NaNdC2O6 (Pmc21, orthorhombic) by r2SCAN+rVV10 → bulk modulus B 88 GPa